crystal  space group  system  theory  result
CaZrHf2O7  C2  ε_biax = -1% in the (001) plane  HSE06  lowest zone-centre optic mode frequency (negative when imaginary) 47.03 cm-1
KAgCaSeS  P-1  -  r²SCAN  lowest zone-centre optic mode frequency (negative when imaginary) 40.93 cm-1; average ε∞ 3.989; static refractive index n(0) averaged over directions 1.997